Calculated properties

Task: estimate the hybrid DFT (HSE06) result for an As_C-V_C pair in cubic diamond (C) (charge 0, spin 1/2, about C2h symmetry, nucleus: C with 4 C at 1.53 to 1.55 Å, 2.44 Å from the atom with the most spin, mean of 4 alike).
Answer: smallest-magnitude principal value of the ¹³C hyperfine tensor 3.69 MHz, ¹³C hyperfine tensor eigenvalue with the second-largest absolute value 3.79 MHz, principal ¹³C hyperfine coupling constant of largest magnitude 10.1 MHz and core polarisation term of the ¹³C isotropic HFCC -2.10 MHz

Task: estimate the hybrid DFT (HSE06) result for a H_i-O_i pair in 4H-CSi (4H polytype, charge 0, spin 1/2, about C1 symmetry, nucleus: C with 4 Si at 1.83 to 1.87 Å, 1.83 Å from the atom with the most spin) (remark: this charge is never the stable one).
Answer: smallest-magnitude principal value of the ¹³C hyperfine tensor 33.9 MHz, ¹³C hyperfine tensor eigenvalue with the second-largest absolute value 34.3 MHz, principal ¹³C hyperfine coupling constant of largest magnitude 36.0 MHz and core polarisation term of the ¹³C isotropic HFCC 1.27 MHz